Simulation summary

1. Fe4Pt2Pd2GaSi2Ge in I4mm: SCAN+rVV10 net magnetic moment μ 0.75 μB per atom
2. FeNiZn2 in P4/mmm, (110)-oriented surface, t_film = 5.5 Å: DFT (LDA) net magnetic moment μ 0.56 μB per atom
3. IrCo5Ni in I4mm: DFT-r2SCAN net magnetic moment μ 1.52 μB per atom
4. Mg3Gd in Fm-3m: PBEsol+U (remark: not the ground state) net magnetic moment μ 1.85 μB per atom
5. CsRb2Cr3Se6 in Cm: DFT (LDA) net magnetic moment μ 0.75 μB per atom
6. Ti6TaCo5 in Immm: DFT-PBEsol net magnetic moment μ 0.14 μB per atom
7. Rh5Ni4 in I4/mmm, (001) surface, 5.5 Å film: DFT-r2SCAN net magnetic moment μ 1.01 μB per atom
8. CeIr2Ge2 in P4/nmm: DFT-PBEsol net magnetic moment μ 0.10 μB per atom
9. Sc2V2AsP3O16 in Cm: DFT-HSE06 net magnetic moment μ 0.17 μB per atom
10. IrCoCuAl, (110) film, about 8 Å thick: HSE03 net magnetic moment μ 0.46 μB per atom
11. YCoSb2 in P4/nmm, (101) surface, 7.8 Å film: DFT (LDA) net magnetic moment μ 0.09 μB per atom
12. FePtNi in C2, (100)-oriented surface, t_film = 8.5 Å: vdW-DF-cx net magnetic moment μ 1.34 μB per atom
13. CePt in Cmcm: DFT-r2SCAN net magnetic moment μ 0.41 μB per atom
14. Mn2Ni10AlGa3 in Amm2: DFT-r2SCAN net magnetic moment μ 0.64 μB per atom
15. Fe2Ni3Cu in P4/mmm, (101)-oriented surface, t_film = 12.1 Å: DFT-r2SCAN net magnetic moment μ 1.30 μB per atom
16. KGdPdO3 in C2/m, (100) surface, 12.5 Å film: HSEsol net magnetic moment μ 1.17 μB per atom
17. Co2Pt2Cu3 in C2/m, (100)-oriented surface, t_film = 10.2 Å: DFT-HSE06 net magnetic moment μ 0.76 μB per atom
18. CoNi2 in P-3m1, (0001)-oriented surface, t_film = 18.0 Å: WC net magnetic moment μ 1.03 μB per atom
19. Cd6MgMnS4Se4 in P2/m: DFT-HSE06 net magnetic moment μ 0.31 μB per atom
20. Ca2CuFeO3S in P4/nmm: HISS net magnetic moment μ 0.62 μB per atom
21. Ca2FeN2 in C2/m, (001)-oriented surface, t_film = 11.2 Å: DFT-HSE06 (remark: not the ground state) net magnetic moment μ 0.40 μB per atom
22. MnNi3Te4 in P-43m: DFT (LDA) (remark: not the ground state) net magnetic moment μ 0.33 μB per atom
23. EuMoO4 (europium(II) molybdate) in I41/a, (001)-oriented surface, t_film = 11.5 Å: DFT-HSE06 net magnetic moment μ 1.17 μB per atom
24. Fe4PdPtB4 in P4/m: DFT-HSE06 net magnetic moment μ 1.24 μB per atom